* diamond (C), substitutional W impurity, charge 0, spin 1, about Td symmetry, nucleus: C with 4 C at 1.53 to 1.55 Å, 4.38 Å from the atom with the most spin, mean of 12 alike: DD-PBE0 on HSE06 geometries isotropic ¹³C hyperfine coupling constant 1.03 MHz, dipolar ¹³C hyperfine coupling constant T (A∥ = a$_{iso}$ + 2T) 0.22 MHz, site spin magnetisation (Voronoi-cell integration) 0.001 electrons
* a bilayer of GaSe-type Ga2SSe (S-Ga-Ga-Se from the bottom) in AbbA CaaC stacking, sites lettered from the bottom, anions in capitals: LDA (remark: not checked against measurements) stacking energy relative to AbbA BccB 3.72 meV per unit cell, spacing of the atomic planes bounding the van der Waals gap 3.080 angstrom, potential step (top vacuum minus bottom vacuum) 433.8 mV, interlayer shear mode of rigid layers 14.5 cm^-1, wavenumber of the rigid-layer breathing mode 26.8 cm^-1
* amorphous gallium-zinc oxide (1:1 Ga:Zn), O atom (bonded to 2 Ga and 1 Zn; 2.57 Å from the defect) at an O vacancy holding one H (charge +1; as H on metal; the missing O was bonded to 1 Ga and 3 Zn; nearest metals Zn at 1.9 Å, Zn at 1.9 Å, Ga at 2.0 Å, Zn at 2.4 Å and Zn at 3.7 Å): LAK on r2SCAN geometries (remark: such values missed their lab check; a learned potential made the glass) ¹⁷O quadrupolar coupling constant C_Q 4.56 MHz
* AlH3(N(CH3)3) adsorbed on Ir(111) precovered with 3.1 acac per nm², 1.61 nm² cell, acac: acetylacetonate: r2SCAN+rVV10//rev-vdW-DF2 (remark: the same calculation in rev-vdW-DF2 missed its lab check on clean surfaces; a bond is so stretched that an adsorbate may be little more than its pieces; the layer rearranges into a higher form than its reference, and a lower one may exist; an adsorbed state may be short-lived; it may split as it lands; the layer has a lower arrangement that the search missed; the search may have missed a lower arrangement of the layer; the clean surface's cell may differ in width) coverage-induced change in adsorption energy from the clean surface (positive if weaker) 1.17 eV
* Mg-for-Ni substitution at the (011) twin boundary of MnP-structure NiSi, solute coverage of 1.51 nm⁻²: LAK + Landauer transport (remark: the same calculation in r2SCAN missed its lab check on pure metals' clean boundaries; may not be converged) RA_doped − RA_clean -0.11 fΩ m², areal resistance 1.78 fΩ m², electron reflection coefficient R (mean) 49.9 %, area-normalized Landauer conductance 0.2801 ×10¹⁵ S/m²
* 4H-SiC, pair made of N at an interstitial site and N at an interstitial site, ground-state structure at each charge state q: HSE06 (remark: not checked against measurements) relaxation volume of the defect with charge -2, electron chemical potential at the VBM 18.9 Å³, trace of the relaxation volume tensor for q = -2, E$_{F}$ at the CBM 18.2 Å³, formation energy shift per percent of tensile biaxial (001) strain, q = -2, at E$_{F}$ = E$_{V}$ -380 meV/%, rate of change of the formation energy with uniaxial-stress tensile strain along [100], q = -2, Fermi energy at the valence band edge, lowest value over orientations -188 meV/%, formation energy change per unit tensile strain under [100] uniaxial stress, highest value over orientations, q = -2, E$_{F}$ at the valence band maximum -76 meV/%
* a free-standing (100) film of 6 cation layers cut from polar orthorhombic (Pca21) HfO2, polar axis c, 1×2 cell, bare, doped with 1 Si for Hf per 51 Å² cell, dopants in the middle layers: r2SCAN+rVV10 (remark: not checked against measurements; includes the doped film's leaving its phase) bond-vector change averaged over bonds far from the dopants 0.52 angstrom
* MgZn7Se8 [F-43m], interstitial Mo, an ordered alloy: r2SCAN (remark: the spin is unsure; a lower state may be missing) Mo local moment for q = +1 (PAW sphere) 0.83 μB
* monoclinic HfO2 [P21/c], Lu on Hf's site next to Lu on Hf's site, charge -1, spin 1/2, about C1 symmetry, nucleus: O with 3 Hf at 2.05 to 2.15 Å, 2.68 Å from the atom with the most spin: DD-PBE0 on HSE06 geometries (remark: this charge is never the stable one) isotropic hyperfine interaction with the oxygen-17 nucleus -12.8 MHz, axial component of the ¹⁷O hyperfine tensor, (A∥ − A$_{iso}$)/2 -13.3 MHz, ¹⁷O C$_{Q}$ -1.51 MHz, site spin magnetisation (Voronoi-cell integration) 0.077 electrons
* zinc-blende GaP [F-43m], vanadium (V, which isn't a vacancy) on Ga's site, in its lowest form at each charge: DD-r2SCAN (remark: not checked against measurements) defect relaxation volume for q = 0 2.4 Å³, dE_f/dε for biaxial strain in the (001) plane, tension positive, q = 0 -16 meV/%, strain derivative of the defect formation energy under uniaxial tension along [110], charge state 0 -8 meV/%
* a-SiO$_{2}$ terminated by OH at an areal density of 4.1 nm⁻², loss peak (mostly the bend of OH bonded to Si) in the infrared difference spectrum (after less before, reacting groups only, field normal to the surface, 20 cm-1 line width) of the step O-H* + (O)2Hf(NEtMe)2* → (O)3Hf(NEtMe)* + HNEtMe (earlier: Hf(NEtMe)4 binds at O-H and loses NEtMe as HNEtMe, then the grafted group loses NEtMe as HNEtMe to another O-H), in-plane cell area of 1.5 nm²: r2SCAN+rVV10 (remark: such values missed their lab check in r2SCAN+rVV10; one small patch, and a learned potential made the glass; the product may have lower forms) vibrational frequency in the harmonic approximation 1132 cm^-1
* reaction Ni(tmeda)(C2H4)Cl* → Ni(tmeda)Cl* + C2H4* on Al-terminated NiAl(100), tmeda: tetramethylethylenediamine: optB88-vdW//rev-vdW-DF2 (remark: this method puts whole depositions too far uphill; a bond is so stretched that an adsorbate may be little more than its pieces) reaction energy relative to isolated adsorbed species, without coadsorbate interactions -1.92 eV
* amorphous mixed oxide of indium, gallium and zinc in the atomic proportions 3:2:1, O atom (neighbours Ga at 1.81 Å (which has 4 O), In at 2.14 Å (6 O), In at 2.21 Å (5 O); 3.12 Å from the defect) at an O vacancy (charge 0; the missing O was bonded to 1 In, 1 Ga and 2 Zn; nearest metals Ga at 1.7 Å, Zn at 2.0 Å, In at 2.4 Å, Zn at 2.5 Å and Ga at 3.2 Å): LAK on r2SCAN geometries (remark: such values missed their lab check; a learned potential made the glass) ¹⁷O quadrupolar coupling constant C_Q 4.99 MHz, quadrupolar asymmetry parameter η$_{Q}$ 0.83
* Hf(CH$_{2}$)(CH$_{3}$)(ads) → Hf(CH$_{3}$)(ads) + CH$_{2}$(ads) on HfSi(210) (Si termination, cell axes b < c < a): harmonic transition-state theory on optB88-vdW//rev-vdW-DF2 (remark: the same calculation in rev-vdW-DF2 missed its lab check on barriers) log10 k$_{f}$(200 °C) in s⁻¹ 0.2, log10 k$_{f}$(300 °C) in s⁻¹ 2.3, log10 k$_{f}$(400 °C) in s⁻¹ 3.9, base-10 logarithm of the per-site reverse rate constant in s⁻¹ at 300 °C and unit coverages 6.5
* 8-formula-unit perovskite SrZrO$_{3}$ cell containing 1 Zn and 2 Ta in place of Zr atoms, zero-stress geometry in P$\bar{1}$, lowest-energy atomic arrangement found, axes chosen so that a$_{pc}$ ≤ b$_{pc}$ ≤ c$_{pc}$: PBEsol (remark: not checked against measurements) lattice parameter a 4.045 angstrom, cell length b 4.055 angstrom, unit-cell edge length c 4.064 angstrom, volume per formula unit 66.65 Å³, mean octahedron–anion–octahedron bond angle 157.1 °, maximum lattice angle deviation from 90° 0.4 °
* the reaction Al(CH3)3I* + Cu* → Al(CH3)2I* + Cu(CH3)* on Cu(111): harmonic transition-state theory on r2SCAN+rVV10//rev-vdW-DF2 (remark: the same calculation in rev-vdW-DF2 missed its lab check on barriers; the path may rise further; only an estimate, as no saddle converged) base-10 logarithm of the per-site reverse rate constant in s⁻¹ at 300 °C and unit coverages 2.7